DFT results

Calculations on Sc on Zr's site in monoclinic ZrO2 [P21/c] (charge 0, spin 1/2, about C1 symmetry, nucleus: Zr with 7 O at 2.04 to 2.24 Å, 2.17 Å from the atom with the most spin) with hybrid DFT (HSE06) (remark: a lower, rearranged state exists) yield a C_Q(⁹¹Zr) of 10.6 MHz, a quadrupolar asymmetry parameter η_Q of 0.88, a Voronoi spin population of the atom of -0.014 electrons, a s-projected spin magnetization within the atom's PAW sphere of -0.003 electrons, an integrated p spin density inside the atomic PAW sphere of -0.001 electrons and a N_d↑ − N_d↓ in the atom's PAW sphere of -0.011 electrons.
Calculations on the W–Y complex (WHf–YHf) in ordered Hf0.5Zr0.5O2 [Pc, no. 7] (polar orthorhombic phase, Hf and Zr in alternate (001) planes, charge 0, spin 1/2, about C1 symmetry, nucleus: Zr with 7 O at 2.02 to 2.27 Å, 3.41 Å from the atom with the most spin) with DD-PBE0 on HSE06 geometries (remark: not checked against measurements; the sign means little, as η is near 1) yield a C_Q(⁹¹Zr) of 23.3 MHz.